{"compound": "alpha-aluminum oxide", "system": "Pt(i), defect charge -1, electron spin 1/2, point symmetry ~C1", "method": "PBEsol on HSE06 geometries", "remark": "this charge is never the stable one", "total spin population on the Al atoms [electrons]": 0.20, "total spin population on the O atoms [electrons]": 0.58, "total spin population on the Pt atoms [electrons]": 0.22}
{"compound": "wurtzite aluminum nitride", "space_group": "P6_3mc, hexagonal", "system": "nearest-neighbor Li(Al)–Ge(Al) pair, net charge +1, spin quantum number 1, approx. C1 local symmetry", "method": "DD-PBE0 on HSE06 geometries", "remark": "the ground state is unsure", "total spin population on the Al atoms [electrons]": 0.00, "total spin population on the Ge atoms [electrons]": 0.00, "total spin population on the Li atoms [electrons]": 0.07, "total spin population on the N atoms [electrons]": 1.92}